Task: estimate the rev-vdW-DF2 result for a layer of I adatoms on the Si-terminated C49-TiSi₂(021) surface (a < c < b setting) (A = 1.36 nm²).
Answer: φ (coverage 0.7 nm⁻²) 4.79 eV, mean Bader partial charge summed over each adsorbate, at 0.7 adsorbates per square nanometer -0.43 e, φ (coverage 1.5 nm⁻²) 4.64 eV, mean Bader partial charge summed over each adsorbate, at 1.5 adsorbates per square nanometer -0.43 e, φ (coverage 2.2 nm⁻²) 4.51 eV and mean Bader partial charge summed over each adsorbate, at 2.2 adsorbates per square nanometer -0.43 e

Task: estimate the a collision-limit estimate on CCSD(T)//PBE0-D3(BJ) result for the gas-phase reaction GaH(NMe2)2 → GaH(NMe2) + NMe2 (remark: not checked against measurements).
Answer: log10 of the upper-bound first-order rate constant (s⁻¹) in the high-pressure limit at 200 °C -15.9, log10 of the upper-bound first-order rate constant (s⁻¹) in the high-pressure limit at 300 °C -9.6 and log10 of the upper-bound first-order rate constant (s⁻¹) in the high-pressure limit at 400 °C -5.3

Q: What does r2SCAN+rVV10 give for a supported Pd_3 cluster on bare AlN(101̄0) (most stable structure located, not reacted with the substrate) (remark: this method missed its lab check)?
A: The Eb/n relative to isolated adatoms (positive = attractive) is 0.31 eV, the reaction energy for cluster(N) → cluster(N−1) + isolated adatom, all adsorbed is 0.54 eV and the cluster binding energy per atom with respect to atoms in vacuum (> 0 if bound) is 3.36 eV.

Task: estimate the r2SCAN+rVV10 result for a substrate-free HfO₂ film with a thickness of 8 cation layers, cut parallel to the (110) plane of the polar Pca21 crystal (P ∥ c, 1 × (O → 2 Cl) per face, 36 Å² cell) (remark: not checked against measurements).
Answer: surface energy per unit area (mean of both faces, relative to the crystal and free HCl and H2O at 0 K) 0.82 J/m^2, E_rel w.r.t. bulk monoclinic P21/c, HCl(g) and H₂O(g) at 0 K 279.2 meV per cation, bulk energy difference ΔE, parent phase minus monoclinic (P21/c) phase 44.8 meV per cation, energy of the exchange reaction between the bare film and HCl, evolving H₂O, per O replaced by 2 Cl (negative if exothermic) -2.847 eV, magnitude of the vacuum-level offset between the two faces 0.00 eV and shift in bulk-based ionization potential from the bare-slab value (averaged over both surfaces) 2.65 eV

Task: estimate the HSE result for Ca incorporated on the Ga sublattice (Ca_Ga) in cubic GaAs (remark: a charge may not be stable; not checked against measurements).
Answer: most positive stable charge state 1 e

Q: What does r²SCAN give for a vacancy on the Sc sublattice (V_Sc) in cubic Sc₂O₃ in Ia3̄, cubic (lowest formation energy configuration for each q) (remark: the supercell may bias an open shell's anisotropy; not checked against measurements)?
A: The (dE_f/dε_∥)_min over orientations, (001) biaxial strain, tension positive, q = 0 is -88 meV/%, the maximum dE_f/dε over defect orientations for biaxial tensile strain in the (001) plane, charge state 0 is 9 meV/%, the rate of change of the formation energy with uniaxial-stress tensile strain along [110], q = 0, lowest value over orientations is -78 meV/% and the strain derivative of the defect formation energy for uniaxial stress along [110] (tensile strain positive), charge state 0, maximum over defect orientations is 84 meV/%.

Task: estimate the r2SCAN+rVV10 result for the reaction N-H* + SiH(NMe2)3 → N-SiH(NMe2)2* + HNMe2 (first ligand exchange) on β-Si₃N₄ (0001) surface with NH₂ and NH densities of 6.0 and 6.0 nm⁻², respectively (surface supercell of 1.50 nm²).
Answer: Si-N bond length of the newly formed bond in the product 1.71 Å

Task: estimate the HSE06 on r2SCAN geometries result for an O atom (bonded to 2 In and 1 Zn at 1.91 to 2.08 Å) in amorphous InGaZnO4 of low density (5.53 g/cm³) (defect-free, quenched sample 2) (remark: such values missed their lab check; a learned potential made the glass).
Answer: oxygen-17 quadrupolar coupling C_Q 4.94 MHz

Task: estimate the RPBE-D3//r2SCAN+rVV10 result for MoO2Cl2 adsorbed on fluorinated anatase TiO2(101), with 5.2 terminal F and 5.2 bridging F per nm² (coverage 0.86 per nm², reacted: MoO2FCl2 (with F from the surface, on F and Ti)) (remark: not checked against measurements; other products may be lower).
Answer: reaction energy for chemisorption from the gas, with reaction at the surface (negative = exothermic) -0.17 eV

Task: estimate the r²SCAN result for Au incorporated on the Zr sublattice (Au_Zr) in monoclinic ZrO₂ in P2₁/c, monoclinic (remark: the spin is unsure).
Answer: number of unpaired electrons in the +1 charge state 0.0, number of unpaired electrons in the -1 charge state 0.0, number of unpaired electrons in the -2 charge state 1, number of unpaired electrons in the -3 charge state 0.0 and Au site-projected magnetic moment inside the PAW augmentation sphere, defect charge -2 0.51 μB

Q: What does transition-state theory on optB88-vdW//r2SCAN+rVV10 give for tetrakis(dimethylamido)hafnium adsorbed on a full inhibitor layer of butanal (bound by butanal → C4H7O* + ½ H2; 5.6 per nm²), less one molecule per cell, on clean (100) surface of TiN (supercell area of 1.78 nm²) (remark: not checked against measurements; with estimated vibrations)?
A: The Arrhenius Ea for molecular desorption at 250 °C is 0.93 eV, the log10 of the molecular desorption rate constant in s⁻¹ at 150 °C is 8.0, the log10 of the molecular desorption rate constant in s⁻¹ at 250 °C is 10.2 and the log10 of the molecular desorption rate constant in s⁻¹ at 350 °C is 11.6.

Task: estimate the HSE06+rVV10 on r2SCAN+rVV10 geometries result for one Cd atom on suspended single-layer 1H-WS₂ with two vertically aligned S vacancies, one per face (remark: the same calculation in r2SCAN+rVV10 missed its lab check).
Answer: −ΔE_ads at the most stable site, relative to the free atom 0.32 eV, energy at the penetration transition state, referenced to the free atom 4.33 eV, ΔE_min (ref. adatom on pristine sheet) -0.10 eV and energy at the through-sheet saddle point with respect to an adatom on the defect-free sheet 4.55 eV